Calculated properties

α-cristobalite SiO₂(101) surface with 4.9 single silanol groups per nm², band of the S-H stretch of SH bonded to Hf (one mode per cell) at the reacting site after the step O-HfBr3* + H2S → O-HfBr2(SH)* + HBr (earlier: HfBr4 binds at O-H and loses Br as HBr), 1.6 nm² surface cell by HSE06-D3(BJ) (remark: such values missed their lab check in r2SCAN+rVV10; the product may have lower forms) -> harmonic wavenumber 2705 cm-1